- monoclinic TlReCl6 (thallium rhenium chloride) (space group #15): r2SCAN+rVV10 volume 24.6 Å³/atom
- tetragonal intermetallic Mg2Pt (space group #140): DFT (PBE) energy of formation -0.66 eV/atom
- Sr4MnO5 (space group R3m): r2SCAN+U volume 16.6 Å³/atom
- cubic intermetallic Fe2VGa (space group #225): DFT (r2SCAN) net moment 0.00 μB/atom
- monoclinic Co3TiO5 (cobalt titanium oxide) (space group #12): r2SCAN+U volume 10.6 Å³/atom
- orthorhombic Re2MnNiSi2 (rhenium manganese nickel silicide) (space group #40): DFT (r2SCAN) density 12.67 g/cm³, cohesive energy 5.59 eV/atom, states at Fermi level 0.64 per eV per atom
- LuPdN (space group P4/mmm): DFT (PBE) energy of formation -0.94 eV/atom
- KLiSiF6 (space group Cmc21): DFT (r2SCAN) energy of formation -3.39 eV/atom